DFT results

cubic BaCsP (F-43m, #216) / r²SCAN+rVV10 / density: 4.07 g/cm³ / energy above competing phases: 190 meV/atom / cohesive energy: 2.92 eV/atom
cubic BaRu4Sb12 (Im-3, #204) / r2SCAN meta-GGA / density: 8.06 g/cm³ / energy above competing phases: -25 meV/atom / cohesive energy: 3.79 eV/atom / states at Fermi level: 0.38 per eV per atom
CsCuIn2S4 (I-4m2) / r²SCAN+rVV10 / density: 4.62 g/cm³ / energy above competing phases: 24 meV/atom / cohesive energy: 3.71 eV/atom
tetragonal FeGaLi2Te4 (P-4m2, #115) / r²SCAN+rVV10 / density: 4.99 g/cm³ / energy above competing phases: 112 meV/atom / cohesive energy: 3.15 eV/atom
monoclinic F6Hg2NeSb (P2/m, #10) / r²SCAN+rVV10 / density: 5.93 g/cm³ / energy above competing phases: 37 meV/atom / cohesive energy: 2.77 eV/atom / states at Fermi level: 0.04 per eV per atom
orthorhombic Cu2O3Sr (Pmmm, #47) / rev-vdW-DF2 / density: 5.52 g/cm³ / energy above competing phases: 37 meV/atom / states at Fermi level: 0.22 per eV per atom
monoclinic PbS2Sn (P2_1, #4) / r²SCAN+rVV10 / density: 6.30 g/cm³ / energy above competing phases: 15 meV/atom / cohesive energy: 3.76 eV/atom [expt.: PbS2Sn (teallite, Pnma): density 6.36 g/cm³ (measured on mineral)]
orthorhombic Au2LiPS4 (I222, #23) / r²SCAN+D4 / density: 4.88 g/cm³ / energy above competing phases: 104 meV/atom
cubic Ba2NbO6Tl (Fm-3m, #225) / r2SCAN meta-GGA / density: 7.40 g/cm³ / energy above competing phases: -25 meV/atom / cohesive energy: 5.56 eV/atom
orthorhombic Dy3GaO6 (Cmc2_1, #36) / r2SCAN meta-GGA / density: 8.23 g/cm³ / energy above competing phases: -3 meV/atom
cubic LiMgTl2 (Fm-3m, #225) / GGA-PBEsol / density: 8.21 g/cm³ / states at Fermi level: 0.43 per eV per atom
rhombohedral Nd4O12Ti3 (R-3, #148) / GGA-PBEsol / density: 6.81 g/cm³